First-principles data

With DFT (PBEsol), we obtain for monoclinic Ba5SrS2Se4 (C2/m, No. 12) (remark: doubtful) an effective mass of electrons of 0.41 m_0.
Calculations on tetragonal MgSnSb2 (I-42d, No. 122) with DFT-LDA yield an effective mass of electrons of 0.04 m_0.
Calculations on Rb2Na2SeTe (P4mm) with LAK yield an effective mass of electrons of 0.26 m_0.
Calculations on orthorhombic ordered Ba0.5Sr0.5SbO2Cl (Amm2, No. 38) with DFT-LDA yield an effective mass of electrons of 0.74 m_0.
With r2SCAN+SOC, we obtain for tetragonal LiCuInAlS4 (I-4, No. 82) an effective mass of electrons of 0.29 m_0.
With AK13, we obtain for monoclinic As2OSe2 (C2/m, No. 12) (remark: doubtful) an effective mass of electrons of 0.39 m_0.
Calculations on rhombohedral SrPbSn2O6 (R3, No. 146) with optB88-vdW yield an effective mass of electrons of 0.67 m_0.
Calculations on Mg4ZnCdSe6 (P1) with PBEsol+D3 yield an effective mass of electrons of 0.15 m_0.
With DFT (PBEsol), we obtain for triclinic ordered AgCd0.5Zn1.5AlS4 (P1, No. 1) an effective mass of electrons of 0.19 m_0.
With optB86b-vdW, we obtain for rhombohedral ScSnSbTe4 (R3m, No. 160) an effective mass of electrons of 0.22 m_0.
With r2SCAN meta-GGA, we obtain for monoclinic ordered CaIn1.5Ga0.5Te4 (Pm, No. 6) an effective mass of electrons of 0.29 m_0.
Calculations on trigonal Li2BaSe2 (P-3m1, No. 164) with TASK yield an effective mass of electrons of 0.65 m_0.
With r2SCAN+rVV10, we obtain for orthorhombic ordered In0.8Al0.2P0.2As0.8 (Imm2, No. 44) an effective mass of electrons of 0.05 m_0.
Calculations on monoclinic CsRbLi2ZrSe4 (P2, No. 3) with AK13 (remark: doubtful) yield an effective mass of electrons of 3.55 m_0.
With DFT-LDA, we obtain for orthorhombic Y2OS2 (Ibam, No. 72) an effective mass of electrons of 0.36 m_0.
Calculations on tetragonal ordered Cd0.25Hg0.25Zn0.5Se (P-42m, No. 111) with GLLB-SC yield an effective mass of electrons of 0.07 m_0.
With DFT (PBEsol), we obtain for KNbO2 (R3m) (remark: doubtful) an effective mass of electrons of 0.69 m_0.
With DFT (PBEsol), we obtain for orthorhombic Cd2PbSe2S2 (Fmm2, No. 42) (remark: doubtful: the gap is so narrow that the bands may be inverted) an effective mass of electrons of 0.06 m_0.
With DFT (PBEsol), we obtain for monoclinic LiCdGaTe3 (Cm, No. 8) (remark: doubtful) an effective mass of electrons of 0.13 m_0.
Calculations on Ag2AlBSe4 (I-4) with DFT (PBEsol) yield an effective mass of electrons of 0.13 m_0.
Calculations on trigonal Zn6SSe2Te3 (P3m1, No. 156) with DFT (PBEsol) yield an effective mass of electrons of 0.10 m_0.
With TASK, we obtain for rhombohedral CdGa4P4Se (R3m, No. 160) an effective mass of electrons of 0.22 m_0.
Calculations on monoclinic ordered In0.75Al0.25Sb0.5As0.5 (C2, No. 5) with r2SCAN meta-GGA yield an effective mass of electrons of 0.04 m_0.
Calculations on tetragonal Ba2MgTe2I2 (I4/mmm, No. 139) with TASK yield an effective mass of electrons of 0.43 m_0.
With rVV10, we obtain for TiSe2Cl2 (P-1) (remark: doubtful) an effective mass of electrons of 2.53 m_0.
With DFT (PBEsol), we obtain for cubic Li3TaSe4 (P-43m, No. 215) (remark: doubtful) an effective mass of electrons of 1.57 m_0.
Calculations on monoclinic Ag2Pb2S3 (C2/m, No. 12) with DFT (PBEsol) (remark: doubtful: the gap is so narrow that the bands may be inverted) yield an effective mass of electrons of 0.24 m_0.
With rVV10, we obtain for trigonal Li2HfI6 (P-31m, No. 162) (remark: doubtful) an effective mass of electrons of 2.02 m_0.
With r2SCAN meta-GGA, we obtain for orthorhombic Cu3VS2Te2 (Cmm2, No. 35) an effective mass of electrons of 1.42 m_0.
Calculations on Y3GaAlSb5 (R3m) with DFT (PBEsol) yield an effective mass of electrons of 0.05 m_0.
Calculations on orthorhombic AlB4N5 (Imm2, No. 44) with GFN1-xTB (tight binding) (remark: doubtful) yield an effective mass of electrons of 1.44 m_0.
Calculations on KRbAg2ZrTe4 (P2) with DFT (PBEsol) yield an effective mass of electrons of 0.54 m_0.